Computed values

compound, system, functional, remark, desorption energy of the etch product [eV]
"fluorinated m-ZrO₂(-111), F areal density 18.0 × 10¹⁴ cm⁻²", "reaction ZrBr2* + 2 F* → Zr vacancy + ZrF2Br2(g) at a top Zr atom (originally bonded to 6 F; already out on the surface, 6.4 Å from its lattice site), rebuilt surface geometry, in-plane cell area 1.33 nm²", rev-vdW-DF2//r2SCAN+rVV10, "not checked against measurements; the surface has many rebuilt forms, and lower ones may exist; the surface is metastable, as it has a lower form", 2.14